Compound & Symmetry & System & Theory & Remark & Result \\
\hline
Ti2CrIr & P4/mmm & Mn substituting for Cr, 25% Mn & WC & doubtful & M_tot per cell 0.894 μB; maximum site-projected spin moment 0.350 μB \\
Hf2Zr7TiZn10 & I4mm & - & DFT-r2SCAN & - & ρ 7.871 g/cm³; average nearest-neighbor distance 2.833 Å; lattice constant a 4.656 Å; cell length c 33.03 Å; Zr–neighbour distance averaged over the 8 closest atoms 2.866 Å; Ti–neighbour distance averaged over the 8 closest atoms 2.805 Å \\